First-principles data

[r²SCAN+rVV10] a stack of MoS2, WS2 and MoS2 (bottom to top) in AbA CaC AcA stacking, sites lettered from the bottom, anions in capitals, strained to a common lattice (remark: not checked against measurements): wavefunction weight on layer 2 from the bottom at the conduction band edge Ec = 0.00 %, wavefunction weight on layer 3 from the bottom at the conduction band edge Ec = 100 %
[HSE06 on r²SCAN+rVV10 geometries] MoSe2 bilayer capped with a WSe2 monolayer and stacked AbA CaC AcA from bottom to top, stacking order: bottom → top, anions: uppercase, in-plane lattices: strained to match (remark: not checked against measurements): wavefunction weight on layer 2 from the bottom at the conduction band edge Ec = 100 %, wavefunction weight on layer 3 from the bottom at the conduction band edge Ec = 0.00 %